Computed values

Compound  Symmetry  System  Method  Remark  Result
amorphous InGaZnO4 (cooled at 270 K/ps)  -  O atom (bonded to 1 Ga and 2 Zn; 3.07 Å from the defect) at an O vacancy holding two H (charge +2; as one H on metal and a hydroxyl; the missing O was bonded to 2 In, 1 Ga and 1 Zn; nearest metals Ga at 1.7 Å, Zn at 2.2 Å, In at 2.3 Å, In at 2.3 Å and In at 3.7 Å)  r²SCAN  such values missed their lab check; a learned potential made the glass  ¹⁷O C_Q 5.29 MHz; asymmetry η_Q of the quadrupole coupling tensor 0.78
low quartz (silicon dioxide)  -  arsenic–fluorine complex (As_Si–F_O), charge +1, spin 1/2, about C1 symmetry, nucleus: O with 1 Si at 1.66 Å and 1 As at 1.69 Å, 1.69 Å from the atom with the most spin  DD-PBE0 on HSE06 geometries  this charge is never the stable one  Fermi contact hyperfine coupling a_iso of ¹⁷O -48.7 MHz; anisotropic ¹⁷O hyperfine coupling constant b (A∥ = a + 2b) -26.5 MHz; oxygen-17 quadrupole coupling constant (QCC) -8.50 MHz; site spin magnetisation (Voronoi-cell integration) 0.136 electrons
clean ruthenium (0001) surface  -  reaction benzotriazole → C6H4N3* + H* (by C-H scission), cell footprint 1.01 nm²  RPBE//r2SCAN+rVV10  not checked against measurements  ΔE, separated reactants → adsorbed products -0.26 eV
diamond cubic silicon  Fd-3m  argon in an interstitial position (Ar_i), growth conditions chosen to minimise the dopant's formation energy, Ar chemical potential 0 eV referenced to the element  r2SCAN with HSE06 band edges  a lower state may be missing; not checked against measurements  energy of formation for net charge 0 with the electron chemical potential at the VBM 6.60 eV; formation energy with the Fermi level at midgap 6.60 eV
unsupported (001) nanosheet comprising 6 cationic layers of orthorhombic Pca21-HfO2  -  [001] polar axis, adsorbate-free, equilibrium in-plane lattice, areas and face polarity taken before relaxation  r2SCAN+rVV10  not checked against measurements; the film left that phase as it relaxed, and what it became depends on the search  average bond length of 2-fold coordinated O at the positive polar surface 1.99 angstrom; average Bader charge of 2-fold coordinated O on the positive polar surface -1.25 e; average bond length of 3-fold coordinated O at the positive polar surface 2.06 angstrom; average Bader charge of 3-fold coordinated O on the positive polar surface -1.30 e; average bond length of 4-fold coordinated O at the positive polar surface 2.21 angstrom; average Bader charge of 4-fold coordinated O on the positive polar surface -1.37 e